- Y₄InGaO [Cmcm, No. 63]: r2SCAN meta-GGA resistivity times mean free path along worst axis 118 ×10⁻¹⁶ Ω m²
- Sr₃Ag₂Zn₂ [C2/m, No. 12]: r2SCAN meta-GGA colour CIELAB (L*) 85, colour CIELAB (a*) -1, colour CIELAB (b*) 4, colour CIELAB (C*) 4
- orthorhombic-I HfO₂: r2SCAN + SOC valence spin splitting 0.00 meV, valence spin splitting coefficient α 0.00 eV Å, conduction spin splitting 0.00 meV, conduction spin splitting coefficient α 0.00 eV Å
- Ta4ZnSiC2 [P-6m2]: r2SCAN meta-GGA resistivity times mean free path along worst axis 27.1 ×10⁻¹⁶ Ω m²